{"formula": "N on O's site with added F near the interface of amorphous HfO2 on amorphous In2O3", "case": "2.3 Å into the amorphous In2O3 from interface 1", "xc": "TASK", "remark": "one site in one model; a metastable level in HSE06; the glass itself may hold the carrier; includes a wider rearrangement of the stack; an unsure charge correction; its depth differs with its charge; the same calculation in HSE06 missed its lab check", "(+6/+5) charge transition level above the a-In2O3 VBM [eV]": 0.67}